PBE0-D4//rev-vdW-DF2 gives solid Bi(iPr)3 (molecular crystal, space group Pc, 2 formula units per primitive cell) (remark: the same calculation in rev-vdW-DF2 missed its lab check on differences between like compounds) a molar enthalpy of sublimation at T = 298 K of 71.2 kJ/mol.

r2SCAN+rVV10//rev-vdW-DF2 predicts that the sublimation 1/2 Li2(hmds)2(C4H10O)2(s) → LiC10H28NOSi2(g) (C4H10O has SMILES CCOCC) (molecular crystal, space group P-4n2, 2 formula units per primitive cell) (remark: the same calculation in rev-vdW-DF2 missed its lab check on differences between like compounds) has a molar enthalpy of sublimation at T = 298 K of 155.8 kJ/mol.

r2SCAN+rVV10//rev-vdW-DF2 predicts that solid Tm(C2H12B2N)3(thf) (C2H12B2N has SMILES [BH3-][N+]([BH3-])(C)C) (molecular crystal, space group P21/c, 4 formula units per primitive cell) (remark: the same calculation in rev-vdW-DF2 missed its lab check on differences between like compounds) has a molar enthalpy of sublimation at T = 298 K of 150.5 kJ/mol.